DFT results

| Formula | Case | Functional | Remark | Mean energy of the minority-spin Sb p level in the conduction band (above the valence band edge) [eV] | Bottom of the minority-spin Sb p level in the conduction band (above the valence band edge) [eV] | Top of the minority-spin Sb p level in the conduction band (above the valence band edge) [eV] | Filling of the minority-spin Sb p level in the conduction band [%] | Share on Sb of the minority-spin Sb p level in the conduction band [%] |
|---|---|---|---|---|---|---|---|---|
| orthorhombic Pmc2₁ MgZnO₂ with Sb at 2.6×10²¹ cm⁻³ on 12.5% of Zn sites | ordered-alloy crystal, periodically repeated neutral dopant, fixed undoped r2SCAN cell, mirror-only (m) site, no spin–orbit coupling | TASK on r²SCAN geometries | not checked against measurements; the host is distorted throughout the cell; another form is close in energy, and other methods may prefer it | 5.42 | 4.40 | 7.13 | 0.0 | 45 |